{"compound": "anatase TiO2 with 2 Y for Ti and 1 Mo for Ti in 8 formula units", "system": "lowest arrangement found, stress-free, space group P1, the ideal anatase cell's axes a ≤ b", "method": "PBEsol on r2SCAN+rVV10 geometries", "remark": "this method missed its lab check; the anatase cell is partly reconstructed", "ion-clamped dielectric constant in the a direction": 5.55, "ε_∞ along b": 5.87, "high-frequency dielectric constant along c": 5.13}
{"compound": "TiO2 (anatase, 16 f.u.) with Ti partially replaced by 1 Al and 1 V", "system": "lowest arrangement found, stress-free, space group P1, the ideal anatase cell's axes a ≤ b", "method": "DFT-LDA", "remark": "the same calculation in PBEsol on the r2SCAN+rVV10 structure missed its lab check", "ion-clamped dielectric constant in the a direction": 6.83, "ε_∞ along b": 6.74, "high-frequency dielectric constant along c": 6.29}
{"compound": "rutile TiO2 with 4 Al_Ti and 2 V_O per 12-f.u. cell", "system": "one quasi-random cell, stress-free, space group Pm, the ideal rutile cell's axes a ≤ b", "method": "DFT (PBEsol)", "remark": "the same calculation in PBEsol on the r2SCAN+rVV10 structure missed its lab check", "ion-clamped dielectric constant in the a direction": 5.29, "ε_∞ along b": 5.29, "high-frequency dielectric constant along c": 6.02}
{"compound": "rutile TiO2 with 2 Bi for Ti and 1 O vacancy in 8 formula units", "system": "lowest arrangement found, stress-free, space group Cm, the ideal rutile cell's axes a ≤ b", "method": "DFT (PBEsol)", "remark": "the same calculation in PBEsol on the r2SCAN+rVV10 structure missed its lab check", "ion-clamped dielectric constant in the a direction": 6.00, "ε_∞ along b": 6.00, "high-frequency dielectric constant along c": 7.16}
{"compound": "perovskite SrTiO3 with 1 Sc for Ti and 1 Nb for Ti in 8 formula units", "system": "lowest arrangement found, stress-free, space group Cm, pseudocubic axes a ≤ b ≤ c", "method": "DFT-LDA", "remark": "the same calculation in PBEsol on the r2SCAN+rVV10 structure missed its lab check; functionals give different space groups", "ion-clamped dielectric constant in the a direction": 5.81, "ε_∞ along b": 5.97, "high-frequency dielectric constant along c": 5.97}
{"compound": "anatase TiO2 with 5 Zr for Ti in 8 formula units", "system": "one quasi-random cell, stress-free, space group P2, the ideal anatase cell's axes a ≤ b", "method": "DFT (PBEsol)", "remark": "the same calculation in PBEsol on the r2SCAN+rVV10 structure missed its lab check", "ion-clamped dielectric constant in the a direction": 5.33, "ε_∞ along b": 5.33, "high-frequency dielectric constant along c": 4.93}
{"compound": "rutile TiO2 with 2 Y for Ti and 2 interstitial Li in 8 formula units", "system": "lowest arrangement found, stress-free, space group Ima2, the ideal rutile cell's axes a ≤ b", "method": "PBEsol on r2SCAN+rVV10 geometries", "remark": "this method missed its lab check", "ion-clamped dielectric constant in the a direction": 5.38, "ε_∞ along b": 5.38, "high-frequency dielectric constant along c": 5.78}
{"compound": "perovskite SrTiO3/BaTiO3 (110) superlattice", "system": "1 and 1 cation planes in turn, stress-free, space group Pm, pseudocubic axes a ≤ b", "method": "DFT-LDA", "remark": "the same calculation in PBEsol on the r2SCAN+rVV10 structure missed its lab check", "ion-clamped dielectric constant in the a direction": 6.28, "ε_∞ along b": 6.28, "high-frequency dielectric constant along c": 6.44}
{"compound": "anatase cell of 16 TiO2 units in which magnesium replaces 1 of the titanium atoms and fluorine replaces 2 of the oxygen atoms", "system": "lowest arrangement found, stress-free, space group C2, the ideal anatase cell's axes a ≤ b", "method": "DFT (PBEsol)", "remark": "the same calculation in PBEsol on the r2SCAN+rVV10 structure missed its lab check", "ion-clamped dielectric constant in the a direction": 6.36, "ε_∞ along b": 6.36, "high-frequency dielectric constant along c": 5.74}
{"compound": "perovskite (CaTiO3)_8 containing 4 substitutional Sn at Ti positions", "system": "one quasi-random cell, stress-free, space group P1, pseudocubic axes a ≤ b ≤ c", "method": "DFT (PBEsol)", "remark": "the same calculation in PBEsol on the r2SCAN+rVV10 structure missed its lab check", "ion-clamped dielectric constant in the a direction": 4.99, "ε_∞ along b": 4.97, "high-frequency dielectric constant along c": 4.97}
{"compound": "layered perovskite Sr2TiO4 (Ruddlesden-Popper type) with Pb occupying 1 of the Sr sites in every 4 formula units", "system": "stress-free, space group Cm, the ideal Ruddlesden-Popper cell's axes a ≤ b", "method": "PBEsol on r2SCAN+rVV10 geometries", "remark": "this method missed its lab check", "ion-clamped dielectric constant in the a direction": 5.56, "ε_∞ along b": 5.51, "high-frequency dielectric constant along c": 5.11}
{"compound": "Ge-doped rutile TiO2 (1 Ge replacing Ti in 8 formula units)", "system": "(110) film clamped to the lattice of IrO2, space group Cm, the ideal rutile cell's axes a ≤ b", "method": "DFT (PBEsol)", "remark": "the same calculation in PBEsol on the r2SCAN+rVV10 structure missed its lab check; for one orientation of the dopants", "ion-clamped dielectric constant in the a direction": 7.05, "ε_∞ along b": 7.05, "high-frequency dielectric constant along c": 7.43}
{"compound": "TiO2:Sc (rutile, 2 Sc_Ti + 1 V_O in 8 f.u.)", "system": "lowest arrangement found, (101) film clamped to the lattice of IrO2, space group P1, the ideal rutile cell's axes", "method": "DFT-LDA", "remark": "the same calculation in PBEsol on the r2SCAN+rVV10 structure missed its lab check", "ion-clamped dielectric constant in the a direction": 6.05, "ε_∞ along b": 5.84, "high-frequency dielectric constant along c": 6.56}
{"compound": "perovskite SrTiO3 with 1 Zn for Ti and 2 Ta for Ti in 4 formula units", "system": "lowest arrangement found, stress-free, space group P1, pseudocubic axes a ≤ b ≤ c", "method": "PBEsol on r2SCAN+rVV10 geometries", "remark": "this method missed its lab check", "ion-clamped dielectric constant in the a direction": 5.14, "ε_∞ along b": 5.14, "high-frequency dielectric constant along c": 5.17}
{"compound": "Be-doped anatase TiO2 with 1 Be on the Ti sublattice and 2 H at interstitial sites per 8 f.u.", "system": "lowest arrangement found, stress-free, space group P1, the ideal anatase cell's axes a ≤ b", "method": "DFT-LDA", "remark": "the same calculation in PBEsol on the r2SCAN+rVV10 structure missed its lab check", "ion-clamped dielectric constant in the a direction": 6.44, "ε_∞ along b": 5.95, "high-frequency dielectric constant along c": 5.62}
{"compound": "RP-type layered perovskite Ba2HfO4", "system": "stress-free, space group I4/mmm, the ideal Ruddlesden-Popper cell's axes a ≤ b", "method": "DFT (PBEsol)", "remark": "the same calculation in PBEsol on the r2SCAN+rVV10 structure missed its lab check", "ion-clamped dielectric constant in the a direction": 4.40, "ε_∞ along b": 4.40, "high-frequency dielectric constant along c": 4.54}